Relaxed structures from a DFT study of atomic Cl adsorbed on Si-terminated IrSi(011) (axes b < a < c) precovered with 5.1 OH per nm²

They can include metastable forms and reference structures, such as a clean host or a free molecule. Learned potentials proposed many of the starting structures, and made any amorphous part.

A slab (ClH8Ir48O8Si48), relaxed in rev-vdW-DF2 with the first 48 atoms held:
113
Lattice="13.176 0 0 -5.5698 11.9409 0 0 0 22.5" pbc="T T F"
Si 6.923 2.416 6
Si -0.296 2.818 6
Si 2.237 5.401 6
Si 8.194 5.803 6
Si -2.449 8.386 6
Si 3.507 8.788 6
Si 6.04 11.371 6
Si -1.179 11.774 6
Ir 0.398 0.6 6.788
Ir 4.62 2.107 6.788
Ir 8.888 3.585 6.788
Ir -0.066 5.092 6.788
Ir 4.201 6.571 6.788
Ir 8.423 8.078 6.788
Ir -0.485 9.556 6.788
Ir 3.737 11.063 6.788
Ir 6.696 0.194 7.05
Ir 10.963 1.672 7.05
Ir 2.009 3.179 7.05
Ir 6.277 4.657 7.05
Ir -2.677 6.164 7.05
Ir 1.59 7.643 7.05
Ir 5.812 9.15 7.05
Ir -3.096 10.628 7.05
Si 2.703 0.961 7.837
Si 8.66 1.364 7.837
Si 11.193 3.947 7.837
Si 3.973 4.349 7.837
Si 6.506 6.932 7.837
Si -0.713 7.334 7.837
Si 1.82 9.917 7.837
Si 7.777 10.319 7.837
Si 12.434 0.724 8.916
Si 5.215 1.126 8.916
Si 7.747 3.709 8.916
Si 0.528 4.111 8.916
Si 3.061 6.694 8.916
Si 9.018 7.096 8.916
Si -1.625 9.68 8.916
Si 4.331 10.082 8.916
Ir 10.131 0.415 9.704
Ir 1.222 1.894 9.704
Ir 5.444 3.401 9.704
Ir 9.712 4.879 9.704
Ir 0.758 6.386 9.704
Ir 5.025 7.864 9.704
Ir -3.929 9.371 9.704
Ir 0.339 10.849 9.704
Ir 7.507 1.502 9.882
Ir -1.369 2.974 9.88
Ir 2.822 4.486 9.884
Ir 7.123 5.953 9.891
Ir 2.44 8.932 9.879
Ir 6.623 10.444 9.89
Ir -2.25 11.919 9.881
Ir -1.859 7.47 9.952
Si 3.508 2.271 10.705
Si 9.501 2.646 10.682
Si -1.182 5.258 10.746
Si 4.832 5.621 10.707
Si 7.329 8.217 10.738
Si 0.161 8.615 10.7
Si 2.621 11.225 10.708
Si -4.546 11.598 10.688
Si 0.131 2.098 11.918
Si 6.085 2.497 11.927
Si 8.6 5.072 11.884
Si 1.407 5.468 11.92
Si 3.938 8.047 11.927
Si -3.292 8.48 11.889
Si -0.748 11.053 11.929
Si 5.203 11.402 11.916
Ir 10.961 1.798 12.416
Ir 6.856 0.259 12.493
Ir 2.163 3.241 12.492
Ir 6.28 4.832 12.509
Ir 1.594 7.805 12.488
Ir 5.972 9.188 12.496
Ir -3.09 10.808 12.476
Ir -2.578 6.235 12.598
Ir 4.169 1.316 12.72
Ir 8.367 2.83 12.7
Ir -0.523 4.293 12.736
Ir 3.675 5.807 12.711
Ir -1.016 8.8 12.685
Ir 3.281 10.251 12.718
Ir 7.472 11.79 12.686
Ir 7.977 7.331 12.858
Si 9.066 0.608 13.575
Si 1.859 1.006 13.588
Si 4.367 3.602 13.606
Si 10.392 3.854 13.608
Si -0.272 6.593 13.595
Si 5.649 6.967 13.64
Si 8.173 9.649 13.623
Si 0.973 9.954 13.592
Cl 9.386 6.593 14.77
O 9.239 0.732 15.229
O 1.845 1.103 15.247
O 4.487 3.681 15.263
O 10.497 3.81 15.264
O -0.145 6.685 15.252
O 5.543 7.1 15.291
O 8.326 9.816 15.27
O 0.955 10.076 15.25
H 10.145 2.982 15.646
H 8.755 0.062 15.746
H 1.457 0.32 15.686
H 4 2.983 15.741
H -0.61 5.986 15.747
H 5.099 6.349 15.727
H 0.555 9.309 15.703
H 8.046 9.05 15.803

A slab (ClH8Ir48O8Si48), relaxed in rev-vdW-DF2 with the first 48 atoms held:
113
Lattice="13.176 0 0 -5.5698 11.9409 0 0 0 22.5" pbc="T T F"
Si 6.923 2.416 6
Si -0.296 2.818 6
Si 2.237 5.401 6
Si 8.194 5.803 6
Si -2.449 8.386 6
Si 3.507 8.788 6
Si 6.04 11.371 6
Si -1.179 11.774 6
Ir 0.398 0.6 6.788
Ir 4.62 2.107 6.788
Ir 8.888 3.585 6.788
Ir -0.066 5.092 6.788
Ir 4.201 6.571 6.788
Ir 8.423 8.078 6.788
Ir -0.485 9.556 6.788
Ir 3.737 11.063 6.788
Ir 6.696 0.194 7.05
Ir 10.963 1.672 7.05
Ir 2.009 3.179 7.05
Ir 6.277 4.657 7.05
Ir -2.677 6.164 7.05
Ir 1.59 7.643 7.05
Ir 5.812 9.15 7.05
Ir -3.096 10.628 7.05
Si 2.703 0.961 7.837
Si 8.66 1.364 7.837
Si 11.193 3.947 7.837
Si 3.973 4.349 7.837
Si 6.506 6.932 7.837
Si -0.713 7.334 7.837
Si 1.82 9.917 7.837
Si 7.777 10.319 7.837
Si 12.434 0.724 8.916
Si 5.215 1.126 8.916
Si 7.747 3.709 8.916
Si 0.528 4.111 8.916
Si 3.061 6.694 8.916
Si 9.018 7.096 8.916
Si -1.625 9.68 8.916
Si 4.331 10.082 8.916
Ir 10.131 0.415 9.704
Ir 1.222 1.894 9.704
Ir 5.444 3.401 9.704
Ir 9.712 4.879 9.704
Ir 0.758 6.386 9.704
Ir 5.025 7.864 9.704
Ir -3.929 9.371 9.704
Ir 0.339 10.849 9.704
Ir 7.508 1.504 9.882
Ir -1.369 2.976 9.882
Ir 2.824 4.489 9.885
Ir 7.123 5.952 9.896
Ir 2.44 8.932 9.879
Ir 6.625 10.447 9.885
Ir -2.251 11.917 9.877
Ir -1.86 7.47 9.951
Si 3.507 2.273 10.7
Si 9.502 2.647 10.684
Si 4.834 5.616 10.723
Si 7.327 8.221 10.73
Si 0.162 8.614 10.697
Si 2.62 11.227 10.706
Si -4.55 11.6 10.689
Si -1.183 5.259 10.75
Si 0.135 2.097 11.921
Si 6.083 2.503 11.929
Si 8.602 5.066 11.889
Si 1.414 5.469 11.922
Si 3.938 8.043 11.929
Si -3.295 8.475 11.889
Si -0.743 11.048 11.927
Si 5.201 11.408 11.918
Ir 10.964 1.799 12.42
Ir 6.857 0.261 12.49
Ir 2.168 3.242 12.49
Ir 6.28 4.831 12.537
Ir 1.594 7.806 12.485
Ir 5.97 9.197 12.483
Ir -3.087 10.804 12.465
Ir -2.574 6.234 12.604
Ir 4.17 1.305 12.702
Ir 8.367 2.828 12.702
Ir -0.518 4.293 12.739
Ir 3.682 5.806 12.729
Ir -1.015 8.799 12.682
Ir 3.28 10.25 12.714
Ir 7.473 11.789 12.695
Ir 7.969 7.314 12.833
Si 9.065 0.606 13.575
Si 1.867 1.003 13.582
Si 4.368 3.588 13.621
Si 10.394 3.856 13.609
Si -0.27 6.592 13.598
Si 5.64 6.98 13.646
Si 8.164 9.641 13.604
Si 0.974 9.954 13.591
Cl 9.377 6.618 14.793
O 9.23 0.723 15.23
O 1.876 1.107 15.242
O 0.962 10.075 15.249
O 4.48 3.559 15.269
O 10.488 3.823 15.265
O -0.142 6.696 15.252
O 5.452 7.148 15.281
O 8.369 9.712 15.259
H 8.773 8.904 15.632
H 8.709 0.077 15.741
H 1.489 0.332 15.693
H 3.953 2.863 15.703
H 10.114 3.009 15.656
H 5.907 7.912 15.676
H 0.593 9.294 15.703
H -0.566 5.977 15.755

A slab (ClH8Ir48O8Si48), relaxed in rev-vdW-DF2 with the first 48 atoms held:
113
Lattice="13.176 0 0 -5.5698 11.9409 0 0 0 22.5" pbc="T T F"
Si 6.923 2.416 6
Si -0.296 2.818 6
Si 2.237 5.401 6
Si 8.194 5.803 6
Si -2.449 8.386 6
Si 3.507 8.788 6
Si 6.04 11.371 6
Si -1.179 11.774 6
Ir 0.398 0.6 6.788
Ir 4.62 2.107 6.788
Ir 8.888 3.585 6.788
Ir -0.066 5.092 6.788
Ir 4.201 6.571 6.788
Ir 8.423 8.078 6.788
Ir -0.485 9.556 6.788
Ir 3.737 11.063 6.788
Ir 6.696 0.194 7.05
Ir 10.963 1.672 7.05
Ir 2.009 3.179 7.05
Ir 6.277 4.657 7.05
Ir -2.677 6.164 7.05
Ir 1.59 7.643 7.05
Ir 5.812 9.15 7.05
Ir -3.096 10.628 7.05
Si 2.703 0.961 7.837
Si 8.66 1.364 7.837
Si 11.193 3.947 7.837
Si 3.973 4.349 7.837
Si 6.506 6.932 7.837
Si -0.713 7.334 7.837
Si 1.82 9.917 7.837
Si 7.777 10.319 7.837
Si 12.434 0.724 8.916
Si 5.215 1.126 8.916
Si 7.747 3.709 8.916
Si 0.528 4.111 8.916
Si 3.061 6.694 8.916
Si 9.018 7.096 8.916
Si -1.625 9.68 8.916
Si 4.331 10.082 8.916
Ir 10.131 0.415 9.704
Ir 1.222 1.894 9.704
Ir 5.444 3.401 9.704
Ir 9.712 4.879 9.704
Ir 0.758 6.386 9.704
Ir 5.025 7.864 9.704
Ir -3.929 9.371 9.704
Ir 0.339 10.849 9.704
Ir 7.516 1.514 9.895
Ir -1.375 2.956 9.877
Ir 2.821 4.481 9.886
Ir 7.117 5.938 9.882
Ir -1.862 7.47 9.93
Ir 2.432 8.929 9.887
Ir 6.621 10.454 9.879
Ir -2.25 11.918 9.883
Si 3.51 2.264 10.713
Si 9.504 2.648 10.711
Si -1.183 5.251 10.7
Si 4.817 5.624 10.701
Si 7.306 8.243 10.684
Si 0.146 8.614 10.71
Si 2.614 11.232 10.7
Si -4.547 11.596 10.688
Si 0.122 2.06 11.924
Si 6.106 2.484 11.936
Si 8.605 5.047 11.883
Si 1.378 5.438 11.929
Si 3.919 8.03 11.926
Si -3.275 8.451 11.898
Si -0.747 11.05 11.931
Si 5.199 11.406 11.913
Ir 10.953 1.784 12.445
Ir 6.859 0.264 12.502
Ir 2.149 3.219 12.497
Ir 6.274 4.822 12.483
Ir -2.561 6.243 12.463
Ir 1.575 7.77 12.496
Ir 5.956 9.185 12.476
Ir -3.093 10.783 12.47
Ir 4.168 1.308 12.733
Ir -0.578 4.255 12.696
Ir 3.66 5.794 12.715
Ir 7.963 7.276 12.673
Ir -1.001 8.808 12.722
Ir 3.264 10.229 12.692
Ir 7.476 11.752 12.692
Ir 8.404 2.851 12.757
Si 9.064 0.566 13.574
Si 1.849 0.976 13.601
Si 4.369 3.593 13.575
Si -0.319 6.559 13.556
Si 5.659 6.962 13.591
Si 8.172 9.553 13.576
Si 0.98 9.95 13.599
Si 10.38 3.704 13.958
O 10.078 5.379 14.425
H -2.457 5.697 15.102
O 9.285 0.593 15.229
O -0.418 6.533 15.237
O 5.689 7.094 15.248
O 8.306 9.605 15.235
O 1.782 1.071 15.251
O 1.001 10.118 15.254
O 10.637 3.185 15.511
H 1.391 0.289 15.684
H 10.487 2.229 15.654
Cl 4.576 3.657 15.668
H 0.045 5.795 15.672
H 5.338 6.314 15.72
H 7.779 8.928 15.702
H 0.503 9.442 15.748
H 3.204 11.869 15.726
